First-principles data

compound  symmetry  system  method  remark  result
Zn4TaPN6  Cm  -  PBEsol  -  electron effective mass 0.89 m₀
KPt2As2  I4/mmm  -  r2SCAN  -  ρλ along the c-axis 203.4 10⁻¹⁶ Ω m²
Ga3B2As5  R3m  -  optB86b-vdW  doubtful: it includes the strain energy of another functional's geometry  E_f 0.0 eV per atom
ordered Hg0.25Cd0.75S0.5Se0.5  Pmm2  -  BLYP  doubtful: the gap is so narrow that the bands may be inverted  harmonic mean of the directional hole effective masses 0.097 m₀
SbNbO4  Cmc21  +1.6% biaxial strain in (001), no Poisson relaxation  SG4  -  strain energy per atom 4.857 meV per atom; mean in-plane stress (negative in compression) 3.829 GPa
Ag3SO4F  P-43m  -  PBEsol+D3  -  electron effective mass 0.42 m₀
Hf2GaSb3  P-4m2  -  r2SCAN  -  E_f -0.5 eV per atom
Ti3ZnAl2  P4/mmm  -  HSE06  -  E_f -0.4 eV per atom